## Fe2GaN (space group P21), +2% biaxial strain in the (010) plane
PBEsol results
lattice parameter along the a axis: 4.449 Å
unit-cell parameter b: 4.570 Å
unit-cell parameter c: 4.477 Å
mass density: 7.650 g/cc
average nearest-neighbor distance: 1.938 Å
shortest Ga–neighbor distance in the first coordination shell: 2.191 Å

## WHfMo₂S₈ (space group P-6m2)
GFN1-xTB (tight binding) results
remark: doubtful: it relaxed to a cell whose proportions differ from the given one's by over 8%; without LO-TO splitting
highest-frequency Γ mode without LO–TO splitting: 417 cm-1

## ScBi₂AlO₆ (space group P-6m2)
r²SCAN results
lowest ω_opt(Γ) (< 0 if imaginary): 42.81 cm-1

## GeSn₂N₄ (space group P2₁/m)
mBJ results
m_e*: 0.22 m₀

## MgZn₂O₃ (space group Cmc2₁), -3% biaxial strain in the (001) plane
PET-MAD-S 1.6 (machine-learned potential) results
average volume per atom: 11.4 Å³/atom

## ZB InP, +2% uniaxial strain along [111]
GFN1-xTB (tight binding) results
total energy per atom referenced to zero strain: 2.872 meV per atom
σ_uniaxial (tensile > 0): 1.755 GPa

## Na2LiSbO4 (space group P-6m2), +1% biaxial strain in the (0001) plane
MACE-MPA-0 (machine-learned potential) results
average volume per atom: 13.6 Å³/atom

## TiReS₃Se (space group P3m1)
r²SCAN+rVV10 results
DOS near E_F (about ±0.2 eV): 0.611 states/eV per atom

## InNa3O2 (space group Pmmm)
r²SCAN results
mass density: 3.507 g/cc
average nearest-neighbor distance: 2.252 Å
lattice parameter along the a axis: 3.367 Å
unit-cell parameter b: 4.405 Å
unit-cell parameter c: 6.887 Å
mean distance d_avg of the 2 nearest atoms from the Na site: 2.301 Å

## LaCo3B4O12 (space group R32)
revTPSS results
m_e*: 1.91 m₀

## Au4InBi (space group R3)
LAK results
remark: doubtful: it includes the strain energy of another functional's geometry
E_f: 0.09 eV/atom

## TiTaNbC3 (space group P-3m1), P-3m1 order with 33% unlike pairs
PBEsol results
mass density: 9.299 g/cc
average nearest-neighbor distance: 2.191 Å
lattice parameter along the a axis: 3.114 Å
unit-cell parameter c: 15.21 Å